Calculated properties

[r2SCAN+rVV10 on r2SCAN geometries] Mo in Im3̄m, (100) cleavage with As replacing Mo atoms at the fracture plane, arsenic sheet concentration 2.52/nm², equivalent to 1 in every 4 primitive planar cells, neutral supercell, split at an interlayer distance of 1.58 Å (remark: not checked against measurements; r2SCAN probably overstates the clean faces' magnetism): change in work of separation per As solute atom vs. the undoped crystal, without surface relaxation = -2.78 eV, critical stress σ_c for rigid cleavage, estimated at the r²SCAN peak-stress opening = 39.3 GPa, peak traction change Δσ_max/σ_max,0 relative to the pure crystal (estimated at the r²SCAN peak opening) = -11.9 %